Computed values

Crystal; System; Functional; Remark; Isotropic ³¹P hyperfine coupling constant [MHz]; ³¹P dipolar HFC A_dip (A∥ = A_iso + 2A_dip) [MHz]
cubic gallium(III) phosphide; zirconium substitutional on gallium, charge -1, spin 1, about Td symmetry, nucleus: P with 3 Ga at 2.33 to 2.34 Å and 1 Zr at 2.51 Å, 2.51 Å from the atom with the most spin, mean of 4 alike; HSE06 hybrid DFT; the isotropic part lacks core polarization; -48.0; -0.86